DFT results

## (100) TaGeSb surface [P4/nmm], 11.1 Å thin film
DFT (LDA) results
remark: doubtful: it includes the strain energy of another functional's geometry
surface energy: 1.73 J/m²

## MgIrGe [P4/nmm], (100) surface, 8.2 Å film
DFT-HSE06 results
remark: doubtful: it includes the strain energy of another functional's geometry
surface energy: 1.39 J/m²